r2SCAN meta-GGA gives a Zn atom (bonded to 4 O; 3.61 Å from the defect) at an O vacancy holding one H (charge -1; as H on metal; the missing O was bonded to 2 Ga and 1 Zn; nearest metals Ga at 1.6 Å, Zn at 1.6 Å, Ga at 1.9 Å, Zn at 3.6 Å and Ga at 3.8 Å) in glassy InGaZnO4 (remark: such values missed their lab check; a learned potential made the glass; metals trap two of the electrons, and in HSE06 such forms are almost never as stable as charge +1; includes a lasting rearrangement of the glass) a C_Q(⁶⁷Zn) of 17.2 MHz and an electric field gradient asymmetry parameter of 0.75.